Computed values

crystal  system  functional  remark  infrared intensity (per cell, field normal to the surface) [km/mol]
clean, 2×1-reconstructed (001) face of silicon  band of the symmetric Si-H stretch of SiH2 bonded to two Si (one mode per cell) at the reacting site after the step SiH2(g) → SiH2* (at the two atoms of one dimer (bare Si and bare Si)), in-plane cell area of 2.4 nm²  r2SCAN+rVV10  not checked against measurements; this method's intensities are noisy on Si and Ge, and weak ones by twofold or more; the product may have lower forms  36
α-cristobalite SiO2(101) with a single-silanol density of 4.9 nm⁻²  band of the bend of CH bonded to two C and Hf (the 4th highest in wavenumber of 5 such; 2 modes per cell) at the reacting site before the step O-Hf(C5H5)(NMe2)2* → O-HfH(C5H5)(NMe2)* + MeN=CH2 (earlier: HfCp(NMe2)3 binds at O-H and loses NMe2 as HNMe2), in-plane cell area of 1.6 nm²  GGA-PBEsol  not checked against measurements  0.2